Computed values

CuHgISe (Pna2₁, no. 33) was studied in r²SCAN+rVV10, where its hole effective mass in the heaviest direction equals 2.53 m0, its splitting between the top two valence bands at the VBM equals 0.12 eV, its minimum interband spacing to the next-higher band over near-edge electron states equals 0.83 eV and its minimum VB1–VB2 splitting over states near the VBM equals 0.04 eV.
B₂Ga₅InO₁₂ (P2₁/m, no. 11) was studied in r2SCAN (remark: or more), where its hole effective mass in the heaviest direction equals 50 m0.
BrHPbSe (C2/m, no. 12) was studied in r2SCAN, where its hole effective mass in the heaviest direction equals 2.84 m0, its splitting between the top two valence bands at the VBM equals 0.72 eV, its minimum interband spacing to the next-higher band over near-edge electron states equals 0.65 eV, its minimum VB1–VB2 splitting over states near the VBM equals 0.52 eV and its larger of the average electron and hole effective masses in r2SCAN equals 0.94 m0.
Within r²SCAN+rVV10, As₃Ba₂Cd₂ (C2/m, no. 12) is found to have a hole effective mass in the heaviest direction of 6.40 m0, a splitting between the top two valence bands at the VBM of 0.58 eV, a minimum interband spacing to the next-higher band over near-edge electron states of 0.42 eV, a minimum VB1–VB2 splitting over states near the VBM of 0.39 eV, a max(⟨m_e*⟩, ⟨m_h*⟩) of 0.42 m0 and a contrast in directionality between electrons and holes of 4.2.
H₄Si₅ (Imm2, no. 44) was studied in r2SCAN, where its hole effective mass in the heaviest direction equals 9.66 m0, its splitting between the top two valence bands at the VBM equals 0.22 eV, its minimum interband spacing to the next-higher band over near-edge electron states equals 0.56 eV and its minimum VB1–VB2 splitting over states near the VBM equals 0.18 eV.
CdIn₂SeTe₃ (P1, no. 1) was studied in r²SCAN+rVV10, where its hole effective mass in the heaviest direction equals 1.74 m0, its splitting between the top two valence bands at the VBM equals 0.02 eV, its minimum interband spacing to the next-higher band over near-edge electron states equals 0.82 eV, its minimum VB1–VB2 splitting over states near the VBM equals 0.01 eV, its splitting between the spin-up and spin-down conduction band minima equals 0.00 eV and its splitting between the spin-up and spin-down valence band maxima equals 0.00 eV.
Within r²SCAN+rVV10, Ba₄Bi₂O (I4mm, no. 107) is found to have a hole effective mass in the heaviest direction of 2.98 m0, a splitting between the top two valence bands at the VBM of 0.00 eV, a minimum interband spacing to the next-higher band over near-edge electron states of 0.28 eV, a minimum VB1–VB2 splitting over states near the VBM of 0.00 eV and a max(⟨m_e*⟩, ⟨m_h*⟩) of 0.32 m0.
Na2ZrTeO6 (P21/c) was studied in r2SCAN, where its hole effective mass in the heaviest direction equals 5.16 m0, its splitting between the top two valence bands at the VBM equals 0.02 eV, its minimum interband spacing to the next-higher band over near-edge electron states equals 0.00 eV, its minimum VB1–VB2 splitting over states near the VBM equals 0.00 eV, its splitting between the spin-up and spin-down conduction band minima equals 0.00 eV and its splitting between the spin-up and spin-down valence band maxima equals 0.00 eV.